DFT results

We ran PET-MAD-S 1.6 (machine-learned potential) on In3Ti2Hf3 (Immm, No. 71) and found that its ΔHf is -0.20 eV/atom.

When CoCr3 (Pm-3n, No. 223) is calculated with mBEEF (remark: doubtful: it includes the strain energy of another functional's geometry), the ΔHf is 0.30 eV/atom.

When Ta2Ag2MgBaO8 (P-3, No. 147) is calculated with r2SCAN, the ΔHf is -2.49 eV/atom.

We ran MACE-MPA-0 (machine-learned potential) on W3MoTe8 (Cc, No. 9) (remark: doubtful: it includes the strain energy of another functional's geometry) and found that its ΔHf is -0.17 eV/atom.

We ran r2SCAN on Ba2CuB2O6 (R-3m) and found that its ΔHf is -2.54 eV/atom.

When Sn2Mg3S3Te2 (R3m, No. 160) is calculated with PBEsol, the ΔHf is -0.81 eV/atom.

We ran r2SCAN on Cu2NiEu (R3m, No. 160) and found that its ΔHf is -0.11 eV/atom.

When NbBaSbO6 (P312, No. 149) is calculated with WC (remark: doubtful: it includes the strain energy of another functional's geometry), the ΔHf is -2.35 eV/atom.

When Ta4SiC2P (P-6m2, No. 187) is calculated with PET-OMat-S (machine-learned potential), the ΔHf is -0.64 eV/atom.

We ran LDA on Ga3Cu (Cmmm, No. 65) (remark: doubtful: it includes the strain energy of another functional's geometry) and found that its ΔHf is 0.09 eV/atom.

We ran LAK on Sn3Bi2Se6 (P-31m) (remark: doubtful: it includes the strain energy of another functional's geometry) and found that its ΔHf is -0.25 eV/atom.

We ran PBEsol on SrLa2Al2Ge4 (P-1) (P-1 order) and found that its ΔHf is -0.63 eV/atom.